DFT results

According to r²SCAN, iridium diffusion along the Σ5 (210)[001] symmetric tilt grain boundary in fcc rhodium (remark: this method missed its lab check) has a segregation energy, E_seg, with respect to the most stable bulk site in Rh (negative for attraction) of -0.04 eV.